Simulation summary

With TPSS, we obtain for HfNi2 (I4/mmm, #139) a N(E) within ~0.2 eV of EF of 0.744 states/eV per atom and a mean Fermi velocity ⟨vF⟩ of 3.432 10⁵ m/s. With r²SCAN+D3(BJ), we obtain for Ta2Nb3As5 (C2/m) a N(E) within ~0.2 eV of EF of 0.544 states/eV per atom.